Simulation summary

[DFT-PBEsol] ω-Ta (space group P6/mmm): DOS near EF (about ±0.2 eV) = 1.058 states/eV per atom, average vF = 4.434 10⁵ m/s, total energy with respect to the body-centered cubic phase = 238.9 meV/atom
[SevenNet-l3i5 (machine-learned potential)] La₃ScGe₃ (lanthanum scandium germanide) (space group No. 187) (remark: without LO-TO splitting): ω_max(Γ) = 227 1/cm